AlN, iridium replacing aluminum, charge -2, spin 1, about C3v symmetry, nucleus: Al with 4 N at 1.82 to 1.91 Å, 3.48 Å from the atom with the most spin, mean of 3 alike by HSE06 → quadrupole coupling eQVzz/h of ²⁷Al -5.67 MHz, field-gradient asymmetry η 0.14, net spin on the atom (in its Voronoi cell) 0.004 electrons, net s spin on the atom (in its PAW sphere) -0.001 electrons, net d spin on the atom (in its PAW sphere) 0.001 electrons
corundum (Al2O3), complex formed by the aluminum vacancy and zinc replacing aluminum, charge -2, spin 1, about C1 symmetry, nucleus: Al with 6 O at 1.80 to 2.06 Å, 1.87 Å from the atom with the most spin by r2SCAN on HSE06 geometries → quadrupole coupling eQVzz/h of ²⁷Al 1.52 MHz, net spin on the atom (in its Voronoi cell) -0.005 electrons